Simulation summary

PET-OMAD-S (machine-learned potential) predicts that Pb2AlNbO6 [P4/mmm] (-1% biaxial strain in the (100) plane) has an average volume per atom of 12.0 A^3/atom.